the reaction Rh(EtCp)(cod)* → Rh(cyclo[C(CHCH3)CHCHCHCH])(cod)* + H* on Rh(111) precovered with 5.7 NH per nm², 1.57 nm² cell, cod: 1,5-cyclooctadiene | harmonic transition-state theory on optB88-vdW//rev-vdW-DF2 (remark: the same calculation in rev-vdW-DF2 missed its lab check on clean surfaces' barriers; may be too fast, as any rise to the separated fragments isn't counted) | log10 kf(200 °C) in s⁻¹: -0.4 | log10 kf(300 °C) in s⁻¹: 2.0 | log10 kf(400 °C) in s⁻¹: 3.7
reaction [Fe(C2HO4)(H2O)4]⁺(aq) ⇌ [Fe(C2O4)(H2O)4](aq) + H⁺(aq), ligand, in any protonation state: oxalate | ωB97M-V/SMD//B3LYP-D4 with 12 explicit outer waters (remark: this method missed its lab check; the method's mean absolute error on like measurements is 1.6 log units) | acidity constant pK_a at 25 °C: -0.2 | standard reaction free energy ΔG° at 25 °C: -1.4 kJ/mol
gaseous Ru(NH2)(hfac)(CO)2, name: amidodicarbonyl(hexafluoroacetylacetonato)ruthenium | ωB97X-D3(BJ) | Ru–N interatomic distance: 1.912 Å | distance from the Ru centre to the nearest ligand O atom: 2.081 Å | largest Ru–O separation between centre and ligand: 2.119 Å | distance from the Ru centre to the nearest ligand C atom: 1.834 Å | largest Ru–C separation between centre and ligand: 1.875 Å | bond angle ∠(C–Ru–C): 90 °
substitutional Cl on the O site in amorphous Ga-Zn-O (Ga:Zn = 5:1), mean over sites | DD-PBE0 (remark: a learned potential made the glass; not checked against measurements; a lower hop is often missed; one hop doesn't show how mobile it is) | minimum migration barrier for a single Cl hop in the +1 charge state: 1.65 eV
theta-aluminum(III) oxide, complex formed by N replacing O and H at an interstitial site, charge +1, spin 1/2, on the O site with 3 Al at a mean 1.79 Å, about C1 symmetry, nucleus: Al with 3 O at 1.72 to 1.85 Å and 1 N at 1.82 Å, 1.82 Å from the atom with the most spin | DD-PBE0 on HSE06 geometries (remark: this charge is never the stable one) | ²⁷Al quadrupolar coupling constant: 13.4 MHz | Voronoi spin population of the atom: 0.005 electrons
amorphous In-Ga oxide (In:Ga = 1:2), O atom (bonded to 3 Ga; 3.87 Å from the defect) at interstitial H (charge +1; as a hydroxyl; nearest metals Ga at 2.4 Å, Ga at 2.5 Å, In at 2.5 Å, Ga at 2.6 Å and In at 2.8 Å) | LAK on r2SCAN geometries (remark: such values missed their lab check; a learned potential made the glass; the sign means little, as η is near 1) | electric quadrupole coupling constant C_Q of the O-17 nucleus: -3.85 MHz
amorphous SiO2 with 4.1 OH per nm², band of the twist of CH2 bonded to C and O (one mode per cell) at the reacting site after the step O-H* + SiMe3(OEt) → O-SiMe2(OEt)* + CH4, 1.5 nm² cell | rev-vdW-DF2 (remark: not checked against measurements; one small patch, and a learned potential made the glass; the product may have lower forms) | infrared band strength per cell for out-of-plane polarisation: 3.5 km/mol
clean (110) surface of GaAs, O atom (bonded to O, and to 2 Ga of the surface) of intact adsorbed O3, coverage 0.74 per nm² | r2SCAN+rVV10 (remark: at best metastable, as a reacted form is lower; a bond of the surface opens) | O-O bond distance: 1.50 Å | minimum O–Ga bond distance to the substrate: 1.93 Å | largest O(adsorbate)–Ga(surface) bond distance: 2.08 Å | z coordinate relative to the highest non-hydrogen atom of the slab without adsorbate: -1.0 Å